DFT results

Cu4 K3 Na1 Se4 (P-3m1), gap: HSE06, wavelength: 589, thickness: 500 / r2SCAN with spin-orbit coupling, by independent particles and with the shift to HSE06's gap, at long wavelengths / long-wavelength refractive index (IPA + SOC) 2.44 / independent-particle birefringence in the long-wavelength limit including SOC 0.560